PBEsol run on Si: silicon with 3 N added, in charge state −1, structure e32ec5 finished: energy from the start = -4.64 eV